First-principles data

[DD-r2SCANH+SOC] Ba3Ge2O14SbSc3 (P321): calculated E_g^dir = 6.823 eV